r²SCAN+rVV10 predicts that CH4 adsorbed on germanium (100)-(2×1) terminated with one Cl per dimer atom (adsorbed as the whole molecule, 0.78 per square nanometre) has a shortest nonbonded H···Cl distance between adsorbate H and surface Cl of 3.12 Å and a largest change in C-H bond length on adsorption of 0.001 Å.

r²SCAN+rVV10 predicts that Zr(NEtMe)4 adsorbed on Si(100)-(2×1), with one Cl on each dimer atom (adsorbed as the whole molecule, 0.42 per square nanometre) (remark: the gap nearly closes, so it's sensitive to the cell and method) has a shortest nonbonded H···Cl distance between adsorbate H and surface Cl of 2.80 Å, a largest change in Zr-N bond length on adsorption of 0.018 Å and a largest change in C-H bond length on adsorption of 0.010 Å.

r²SCAN+rVV10 gives SiH2(NHtBu)2 adsorbed on Si0.5Ge0.5(100)-(2×1), with one Cl on each dimer atom (adsorbed as the whole molecule, 0.41 per square nanometre) (remark: one random arrangement of the alloy) a shortest nonbonded H···Cl distance between adsorbate H and surface Cl of 2.87 Å.